Computed values

Task: estimate the r2SCAN+U, with Eu³⁺ and U = 5 eV result for scheelite-type EuAsO4 (U: 5, valence: 3).
Answer: position of the highest filled 4f level by r2SCAN+U -3.7 eV and position of the lowest empty 4f level by r2SCAN+U 2.0 eV

Task: estimate the r2SCAN+U, with Eu³⁺ and U = 5 eV result for Eu2TiO5 in P2_1/m, No. 11 (U: 5, valence: 3).
Answer: position of the highest filled 4f level by r2SCAN+U -3.2 eV and position of the lowest empty 4f level by r2SCAN+U 2.6 eV